* tetragonal CuInI₄(110) surface (space group I4̄): r2SCAN+rVV10 surface energy 0.36 J/m2
* orthorhombic Mn₅Co₃(201) surface (space group Cmmm): r²SCAN surface energy 2.20 J/m2
* cubic RhPtBe₂(311) surface (space group Fm3̄m): r²SCAN surface energy 2.73 J/m2
* LaSc3Se6 (space group P21/m), (10-2) surface: r2SCAN+rVV10 surface energy 0.75 J/m2